First-principles data

DFT-PBEsol gives a monoclinic beryllium diphosphide(001) slab [P2$_{1}$/c, #14] (film thickness 10.3 Å) a specific surface energy of 1.2 J/m². optB88-vdW gives zirconium-site yttrium in C15 Co$_{2}$Zr (substitution level 1/8) (remark: doubtful: it includes the strain energy of another functional's geometry) a substitution energy E$_{sub}$ of 0.5 eV. DFT-r2SCAN predicts that LaAu2GaSi [P4/nmm] has an average volume per atom of 20 Å³/atom. PET-MAD-S 1.6 (machine-learned potential) predicts that Ba2InPbP [P21/m] has an average volume per atom of 38 Å³/atom. DFT-PBEsol gives a tetragonal CoMoTa$_{2}$(110) slab [P4/mmm, #123] (film thickness 4.5 Å) a work function Φ of 4.5 eV. DFT-r2SCAN gives Mn6Rh5Pd [Cmmm] an enthalpy of formation of -0.4 eV atom⁻¹. r²SCAN+rVV10 gives the (11-20) surface of CoCu2Al3 [P3m1] (6.8 Å film) a net magnetic moment μ of 0.2 μB per atom. DFT-PBEsol predicts that tetragonal AgGa$_{5}$Mg$_{4}$ [P4/mmm, #123] has a lowest q = 0 optical phonon frequency ν$_{opt}$ (minus sign if imaginary) of 27.65 cm^-1.